DFT results

Task: estimate the r2SCAN+D4 result for Zn6Se2STe3 (space group P31m) (remark: doubtful: it includes the strain energy of another functional's geometry).
Answer: formation energy -0.67 eV per atom

Task: estimate the DFT-PBE result for the (10-10) surface of wurtzite ZnSe (space group P63mc) (6.9 Å film).
Answer: theoretical lowest direct band-gap energy E_dir 1.964 eV
Experimentally, bulk ZnSe (wurtzite, P63mc) has a band gap of 2.83 eV.

Task: estimate the HSE06@PBE result for zinc-blende GaP(110) surface (space group F-43m) (t_film = 13.5 Å).
Answer: theoretical band gap 1.59 eV
In the lab, bulk GaP (cubic, F-43m) shows a band gap of 2.26 eV (300 K).

Task: estimate the DFT-PBEsol result for a neutral Sb vacancy (VSb) (site 2 of 2) in Ge₂BiSbTe₅ (space group P1) (36 atoms per supercell).
Answer: theoretical largest Eg near the Fermi energy 0.200 eV and theoretical energy gap between occupied and unoccupied states 0.000 eV

Task: estimate the DFT (LDA) result for Hg(11-20) surface (space group P6₃/mmc) (t_film = 6.5 Å).
Answer: theoretical band gap 0.00 eV
Experimentally, bulk Hg (solid, R-3m) has a band gap of 0 eV (a metal, no gap).

Task: estimate the DFT-PBEsol result for TaNbN₂(11-20) surface (space group P-6m2) (t_film = 4.4 Å).
Answer: E_surf 2.83 J/m²

Q: What does DFT-PBE give for Al-site Zn (ZnAl) in PtCuAl₄ (space group I422) (sublattice concentration 1/16)?
A: The unit cell dimension a is 6.138 Å, the unit cell dimension c is 4.986 Å, the mean dopant–neighbour distance over the 15 closest atoms is 2.996 Å and the relative variation of the volume per atom is -0.067 %.

Q: What does SevenNet-0 (machine-learned potential) give for In₆Sb₂AsP₃ (space group P31m)?
A: The longitudinal sound velocity vl (polycrystalline) is 3.430 km/s, the transverse wave speed cT in a polycrystalline solid is 1.669 km/s and the Debye temperature from elastic wave velocities is 179.4 K.